DFT results

At the hybrid DFT (HSE06) level, rhombohedral Nb2Ca3O8 (space group R-3m) shows a theoretical band gap of 5.84 eV.

According to r2SCANh, monoclinic Rb4BiAlI10O30 (space group C2) has a theoretical band gap of 4.41 eV.

According to DFT (r2SCAN), Rh2Pt (space group Pnma) has a theoretical band gap of 0.00 eV.

According to hybrid DFT (HSE06), triclinic La2Ta2P4O24SSe (space group P1) has a theoretical band gap of 4.71 eV.